| Crystal | Symmetry | Case | Functional | Result |
|---|---|---|---|---|
| WP$_{2}$ | C2/m | uniaxially strained by -3% along [010] | PBEsol | longest P bond length in the first coordination shell 2.799 Å; ⟨ε$_{⊥}$⟩ 0.587 % |
| MoPAs | Cmc2$_{1}$ | - | r2SCAN | longest P bond length in the first coordination shell 2.493 Å |
| NaGe3P3 | Pmc21 | -1% biaxial strain in the (001) plane | PBE | longest P bond length in the first coordination shell 2.419 Å; out-of-plane strain normal to (001) 0.849 % |
| Au$_{4}$PbGeP$_{4}$ | Amm2 | under biaxial strain of +1.5% in the (010) plane | PBE | longest P bond length in the first coordination shell 2.399 Å; out-of-plane strain normal to (010) -0.990 % |
| thortveitite-type Mg$_{2}$P$_{2}$O$_{7}$ | - | under biaxial strain of -1.6% in the (001) plane | PBEsol | longest P bond length in the first coordination shell 1.573 Å; out-of-plane strain normal to (001) 1.385 % |
| MnPS3 | C2/m | +1% biaxial strain in the (001) plane | rev-vdW-DF2 | longest P bond length in the first coordination shell 2.206 Å; out-of-plane strain normal to (001) -0.396 % |
| Ga$_{2}$AlP$_{3}$ | Cc | uniaxially strained by +0.75% along [001] | PBEsol | longest P bond length in the first coordination shell 2.369 Å; ⟨ε$_{⊥}$⟩ -0.180 % |
| ordered NbAs$_{0.5}$P$_{0.5}$ | Pc | uniaxially strained by +0.75% along [001] | PBEsol | longest P bond length in the first coordination shell 2.583 Å; ⟨ε$_{⊥}$⟩ -0.186 % |
| CrMnP$_{2}$S$_{6}$ | C2 | under biaxial strain of +0.5% in the (001) plane | rev-vdW-DF2 | longest P bond length in the first coordination shell 2.199 Å; out-of-plane strain normal to (001) -0.261 % |
| beta-P$_{4}$S$_{5}$ | - | at 3 GPa | r2SCAN+D3(BJ) | longest P bond length in the first coordination shell 2.272 Å; ΔV/V -12.21 % |
| InGa$_{5}$PAs$_{5}$ | Cm | under biaxial strain of -1.5% in the (010) plane | PBE | longest P bond length in the first coordination shell 2.542 Å; out-of-plane strain normal to (010) 0.912 % |
| In2Ga2PSbAs2 | C2 | +0.5% uniaxial strain along [010] | PBE | longest P bond length in the first coordination shell 2.592 Å; ⟨ε$_{⊥}$⟩ -0.160 % |
| BaPSe$_{3}$ | P2$_{1}$/c | uniaxially strained by +1.6% along [001] | PBE | longest P bond length in the first coordination shell 2.273 Å; ⟨ε$_{⊥}$⟩ -0.580 % |
| InGa2Al3P6 | Cm | -1.6% uniaxial strain along [001] | PBEsol | longest P bond length in the first coordination shell 2.526 Å; ⟨ε$_{⊥}$⟩ 0.546 % |
| Ga3AlP3As | Cm | +2% biaxial strain in the (001) plane | PBE | longest P bond length in the first coordination shell 2.426 Å; out-of-plane strain normal to (001) -1.352 % |
| monoclinic NiP$_{2}$ | - | under biaxial strain of +1.6% in the (100) plane | PBEsol | longest P bond length in the first coordination shell 2.251 Å; out-of-plane strain normal to (100) -1.423 % |